Computed values

compound & symmetry & method & result \\
\hline
Sc4NiPd3 & P4/mmm & r2SCAN & minimum scandium–nickel bond distance d_min 2.76 Å; minimum scandium–palladium bond distance d_min 2.83 Å \\
Sr6PtCu & P-31c, No. 163 & r2SCAN & minimum strontium–platinum bond distance d_min 3.00 Å; minimum strontium–copper bond distance d_min 3.10 Å \\